First-principles data

DD-r²SCAN gives Cu_Hf in baddeleyite-type HfO2 (spin-polarized, total moment 1 μB at charge state 0 and 2 μB at charge state -1, not the lowest-energy structure but a metastable one at charge state -1) (remark: the same atoms are lower as another defect) a (1-/0) acceptor level above the valence band of 1.50 eV and a (1-/0) acceptor level below the conduction band of 5.08 eV.